Calculated properties

crystal, system, functional, remark, segregation energy relative to a substitutional site in bulk Mo (negative = favorable segregation) [eV]
manganese at the Σ17 (530)[001] symmetric tilt boundary of bcc Mo, "substituting on the most open Mo site, one solute atom per 0.87 nm²", r2SCAN meta-GGA, this method missed its lab check, -0.06